Calculated properties

Task: estimate the r2SCAN result for Pca2₁ HfO2 with 3.12% Be on cation sites, compensated by vacancies on 1.56% of O sites ((001) layer biaxially strained by +2%, one Hf31BeO63 quasirandom cell, no configurational averaging) (remark: not checked against measurements).
Answer: mean static permittivity (at fixed strain) 24.5, static permittivity normal to the film (at fixed strain) 25.4, mean optical permittivity 4.60, static permittivity along the long axis a (at fixed strain) 20.2, static permittivity along b (at fixed strain) 27.9 and static permittivity along the polar axis c (at fixed strain) 25.4

Q: What does r2SCAN give for monoclinic Hf0.5Zr0.5O2, space group P21/c, with Mg on 3.12% and W on 3.12% of cation sites (fully relaxed, single Hf15Zr15MgWO64 SQS)?
A: The mean static permittivity (at fixed strain) is 19.4, the lowest principal static permittivity (at fixed strain) is 15.9, the middle principal static permittivity (at fixed strain) is 20.2 and the highest principal static permittivity (at fixed strain) is 22.1.